Q: What does ωB97M-V/SMD//B3LYP-D4 give for Si-O scission by HF with H3PO4 (aqueous, SiO2 modeled as the cluster Si(OSiH3)(OH)F-OSiH3) (microsolvated by 3 additional H2O, c(preassociated etchant) = 1 mol/L, associative path) (remark: this method missed its lab check; a structure keeps a stray imaginary mode)?
A: The electronic energy of the first intermediate relative to the separated reactants (adduct) is -34.8 kJ/mol.